## LaB₃C₃ (space group R3m)
r²SCAN results
N(E) within ~0.4 eV of EF: 0.174 states/eV per atom

## Pt₃TeS₃Se₂ (space group Cm), neutral V_Se center (site 2 of 2), 27-atom supercell
PBE+D3(BJ) results
N(E) within ~0.4 eV of EF: 0.295 states/eV per atom

## TiMoSe₄ (space group P6̄m2), I_Se center (next to 3 Mo), 1/16 substitution
GFN1-xTB (tight binding) results
remark: doubtful: it relaxed to a cell whose proportions differ from the given one's by over 8%
N(E) within ~0.4 eV of EF: 0.437 states/eV per atom

## Pt₅InP (space group P4/mmm), Zn_In center, 1/4 substitution
PBEsol results
N(E) within ~0.4 eV of EF: 0.249 states/eV per atom

## ordered NiZnSb₀.₅As₀.₅ (space group P4mm), neutral V_Zn center, 24-atom supercell
PBEsol results
N(E) within ~0.4 eV of EF: 0.432 states/eV per atom

## fcc ruthenium
PBEsol results
N(E) within ~0.4 eV of EF: 1.012 states/eV per atom

## LaIrIn₅ (space group P4/mmm)
PBEsol results
N(E) within ~0.4 eV of EF: 0.369 states/eV per atom

## YAuZn₄ (space group P6/mmm), Ag_Au center, dopant: Ag, 25%
r²SCAN results
N(E) within ~0.4 eV of EF: 0.385 states/eV per atom